Formula & System & Method & Remark & O 1s binding energy (referenced to the vacuum level of the adsorbate-free surface, calibrated to one measured line) [eV] & XPS chemical shift of O 1s from the substrate component [eV] \\
\hline
SiO2(101) (α-cristobalite, single SiOH: 4.9 nm⁻²) & surface O atom (bonded to H and Si, and to Zr of the adsorbate; level with the adsorbate-free surface's top heavy atom) beside the adsorbed product of the step O-Zr(NEtMe)3* + NH3 → O-Zr(NH2)(NEtMe)2* + HNEtMe (earlier: Zr(NEtMe)4 binds at O-H and loses NEtMe as HNEtMe), θ = 0.61 nm⁻² & PBEsol ΔSCF on r²SCAN+rVV10 geometries & its lab check passed, but had no case like this; the product may have lower forms & 538.86 & 0.92 \\